formula & symmetry & case & theory & remark & substitutional energy [eV] \\
\hline
ordered Hf$_{0.5}$Zr$_{0.5}$S$_{0.75}$Se$_{1.25}$ & P1 & Br-for-Se substitution (Br$_{\mathrm{Se}}$) (site 4 of 5), substituted fraction x = 1/10 & MACE-MPA-0+D3(BJ) (machine-learned potential) & - & -0.65 \\
Nb3S & C2 & Zr substituting for Nb (4-fold site), 1 in 24 & hybrid DFT (HSE06) & - & -0.36 \\
SrCa2Ga2 & P4/mbm & K substituting for Sr, 1 in 6 & DFT-PBEsol & - & 0.79 \\
Rb$_2$Ag$_2$GeS$_4$ & C2/c & Cd-for-Ag substitution (Cd$_{\mathrm{Ag}}$) (site 1 of 2), substituted fraction x = 1/8 & optPBE-vdW & doubtful: it includes the strain energy of another functional's geometry & 0.74 \\
Y2ScInN4 & Pmm2 & As substituting for N (next to 3 In, 2 Sc and 1 Y), 1 in 16 & DFT-PBEsol & - & 2.46 \\
Ga3Al2P3Sb2 & R3m & Se substituting for Sb (next to 4 Ga), 1 in 8 & DFT-PBEsol & - & -0.41 \\
Pd2Si & P31m & Li substituting for Pd (4-fold site), 1 in 18 & DFT-PBEsol & - & 0.48 \\
BaPt$_3$ & R-3m & Sr-for-Ba substitution (Sr$_{\mathrm{Ba}}$), substituted fraction x = 1/8 & DFT-PBEsol & - & 0.16 \\
1T-SiTe$_2$ & P-3m1 & Ru-for-Si substitution (Ru$_{\mathrm{Si}}$), substituted fraction x = 1/9 & hybrid DFT (HSE06) & doubtful: it includes the strain energy of another functional's geometry & -1.57 \\
Nb$_2$Fe$_3$Co & R-3m & Pt-for-Co substitution (Pt$_{\mathrm{Co}}$), substituted fraction x = 1/4 & DFT (r2SCAN) & - & -0.67 \\
MgZnSn & Cmc2$_1$ & Li-for-Zn substitution (Li$_{\mathrm{Zn}}$), substituted fraction x = 1/8 & hybrid DFT (HSE06) & - & -0.50 \\
Sr$_3$Ag$_9$In$_2$ & C2/m & Ba-for-Sr substitution (Ba$_{\mathrm{Sr}}$) (18-fold site), substituted fraction x = 1/6 & PET-OMAD-S (machine-learned potential) & - & -0.07 \\
alpha-V$_2$O$_5$ & - & Ga-for-vanadium substitution (Ga$_{\mathrm{V}}$), substituted fraction x = 1/8 & DFT (r2SCAN) & doubtful: two programs disagree under PBEsol & 5.90 \\
Ta$_3$B$_4$ & Immm & Ru-for-Ta substitution (Ru$_{\mathrm{Ta}}$) (7-fold site), substituted fraction x = 1/15 & r2SCAN+SOC & doubtful: it includes the strain energy of another functional's geometry & 1.74 \\
W$_4$Ni$_3$ & P1 & Mo-for-W substitution (Mo$_{\mathrm{W}}$) (site 2 of 4), substituted fraction x = 1/16 & DFT-PBEsol & - & -0.16 \\
In$_2$NP & P3m1 & S-for-N substitution (S$_{\mathrm{N}}$) (site 1 of 3), substituted fraction x = 1/9 & DFT (LDA) & doubtful: it includes the strain energy of another functional's geometry & -1.37 \\
InGaS$_3$ & P6$_1$ & Ge-for-Ga substitution (Ge$_{\mathrm{Ga}}$), substituted fraction x = 1/6 & DFT (r2SCAN) & - & 2.35 \\
Ba$_2$MgAg$_7$ & P-4m2 & Au-for-Mg substitution (Au$_{\mathrm{Mg}}$), substituted fraction x = 1/4 & optPBE-vdW & doubtful: it includes the strain energy of another functional's geometry & -0.16 \\
MgLaPd$_4$In$_2$ & R-3m & Cd-for-Mg substitution (Cd$_{\mathrm{Mg}}$), substituted fraction x = 1/4 & DFT (r2SCAN) & - & 0.77 \\
ordered In$_{0.6}$Al$_{0.4}$As$_{0.8}$Sb$_{0.2}$ & C2 & Zn-for-Al substitution (Zn$_{\mathrm{Al}}$) (next to 4 As), substituted fraction x = 1/6 & DFT-PBEsol & - & 0.87 \\
Mg$_2$Cd$_4$SSe$_5$ & Pm & Sb-for-Se substitution (Sb$_{\mathrm{Se}}$) (site 1 of 5), substituted fraction x = 1/10 & PET-OMat-S (machine-learned potential) & - & 2.62 \\
chalcopyrite AgAlTe$_2$ & - & Pb-for-Ag substitution (Pb$_{\mathrm{Ag}}$), substituted fraction x = 1/8 & DFT-PBEsol & - & 1.65 \\
ordered W$_{0.25}$Mo$_{0.75}$S$_{0.5}$Te$_{1.5}$ & Pm & Bi-for-Mo substitution (Bi$_{\mathrm{Mo}}$) (site 3 of 3), substituted fraction x = 1/6 & mBEEF & doubtful: it includes the strain energy of another functional's geometry & 2.69 \\
SrLaPd2As2 & P-3m1 & Na substituting for Sr, 1 in 4 & BLYP & doubtful: it includes the strain energy of another functional's geometry & 1.94 \\